ZnCs₄Se₃ (P2₁/m) by DD-r2SCANH with spin-orbit coupling → calculated energy gap 3.86 eV
Cu₃La₃As₄ (I-43d) by r2SCAN+rVV10 → E_form -1.04 eV atom⁻¹
OsSbP (P21/c), (11-1) surface by r²SCAN → surface energy σ 1.39 J/m²
Ir₃Ba₄Si₂₀ (Pm-3n) by r²SCAN → E_form -0.34 eV atom⁻¹
Hf2Si2SbTe (P4/nmm) by r2SCAN+rVV10 → Wulff-shape surface energy Σγ_hkl A_hkl/ΣA_hkl 0.55 J/m², Wulff area fraction of the main facet family 74 %, equilibrium morphology flatness 5.55, elongation of the Wulff shape 1, sphericity (Wulff construction) 0.58, formation energy of a 5 nm nanoparticle -0.538 eV atom⁻¹
RhPO₄(001) slab (Cmcm) by r²SCAN → surface energy σ 1.43 J/m²
Sn₃Ag₅Sr₂ (Ibam), hydrogen interstitial defect by r²SCAN → binding energy of a single interstitial H atom -0.19 eV, effective volume of one added hydrogen atom 4.0 Å³, change in total cell magnetisation on addition of one hydrogen atom 0.00 μ_B
InGa5(OH)6F12 (P-1), no spin by r²SCAN → volume per atom 10.0 Å3/atom
InLiN (P-3m1) by HSE06 → calculated energy gap 1.57 eV
orthorhombic Cu₃Ge by revTPSS → E_form -0.07 eV atom⁻¹
HfGeO₄ (I4₁/amd) by r²SCAN → density 7.52 g/cm³, energy above the convex hull of competing phases 24 meV atom⁻¹, cohesive energy 6.40 eV atom⁻¹
TiZrHfN₃ (P3₁12), hydrogen interstitial defect by r²SCAN → binding energy of a single interstitial H atom -1.57 eV, effective volume of one added hydrogen atom 2.7 Å³, change in total cell magnetisation on addition of one hydrogen atom 0.22 μ_B